Simulation summary

With r2SCAN+rVV10//rev-vdW-DF2, we obtain for the conversion of adsorbed CH2C(O)O and adsorbed oxygen into adsorbed CHC(O)O and adsorbed OH on Ir(100) (remark: not checked against measurements) an energy change of the surface reaction, each species adsorbed on its own of -0.24 eV. Calculations on the elementary reaction HMe-amd* → Me-amd* + H* at the Al/Ru-terminated (110) face of RuAl (HMe-amd: N,N'-dimethylacetamidine, Me-amd: N,N'-dimethylacetamidinate) with RPBE//rev-vdW-DF2 (remark: not checked against measurements) yield an energy change of the surface reaction, each species adsorbed on its own of -0.58 eV.